Computed values

C8H12Br2N5ORe (P-1) | r²SCAN + spin-orbit coupling | spin splitting of the valence band 0.00 meV | valence-band spin-splitting coefficient α 0.00 eV Å | spin splitting of the conduction band 0.00 meV | linear spin-splitting coefficient of the conduction band 0.00 eV Å
C22H32N6O6 (No. 2) | r²SCAN + spin-orbit coupling | spin splitting of the valence band 0.00 meV | valence-band spin-splitting coefficient α 0.00 eV Å | spin splitting of the conduction band 0.00 meV | linear spin-splitting coefficient of the conduction band 0.00 eV Å
LaSF (lanthanum fluoride sulfide) (No. 194) | r²SCAN + spin-orbit coupling | spin splitting of the valence band 0.00 meV | valence-band spin-splitting coefficient α 0.00 eV Å | spin splitting of the conduction band 0.00 meV | linear spin-splitting coefficient of the conduction band 0.00 eV Å
SrHgGeSe4 (Ama2) | r²SCAN + spin-orbit coupling | spin splitting of the valence band 0.00 meV | valence-band spin-splitting coefficient α 0.10 eV Å | spin splitting of the conduction band 3 meV | linear spin-splitting coefficient of the conduction band 0.14 eV Å
C8H6BrIN2O3 (No. 2) | r²SCAN + spin-orbit coupling | spin splitting of the valence band 0.00 meV | valence-band spin-splitting coefficient α 0.00 eV Å | spin splitting of the conduction band 0.00 meV | linear spin-splitting coefficient of the conduction band 0.00 eV Å
Ta2O3(SO3)2 (No. 14) | r²SCAN + spin-orbit coupling | spin splitting of the valence band 0.00 meV | valence-band spin-splitting coefficient α 0.00 eV Å | spin splitting of the conduction band 0.00 meV | linear spin-splitting coefficient of the conduction band 0.00 eV Å
C4H2N2O4 (P212121) | r²SCAN + spin-orbit coupling | spin splitting of the valence band 0.00 meV | spin splitting of the conduction band 0.00 meV
Ba3B10O17Br2 (C2/c) | r²SCAN + spin-orbit coupling | spin splitting of the valence band 0.00 meV | valence-band spin-splitting coefficient α 0.00 eV Å | spin splitting of the conduction band 0.00 meV | linear spin-splitting coefficient of the conduction band 0.00 eV Å
Tl4GeSe4 (No. 15) | r²SCAN + spin-orbit coupling | spin splitting of the valence band 0.00 meV | valence-band spin-splitting coefficient α 0.00 eV Å | spin splitting of the conduction band 0.00 meV | linear spin-splitting coefficient of the conduction band 0.00 eV Å
Rb2Li4BiSb (No. 25) | r²SCAN + spin-orbit coupling | spin splitting of the valence band 0.00 meV | spin splitting of the conduction band 0.00 meV | linear spin-splitting coefficient of the conduction band 0.14 eV Å
Ca5Sb3F (No. 140) | r²SCAN + spin-orbit coupling | spin splitting of the valence band 0.00 meV | valence-band spin-splitting coefficient α 0.00 eV Å | spin splitting of the conduction band 0.00 meV | linear spin-splitting coefficient of the conduction band 0.00 eV Å
Y3Mg2Sb3O14 (R-3m) | r²SCAN + spin-orbit coupling | spin splitting of the valence band 0.00 meV | valence-band spin-splitting coefficient α 0.00 eV Å | spin splitting of the conduction band 0.00 meV | linear spin-splitting coefficient of the conduction band 0.00 eV Å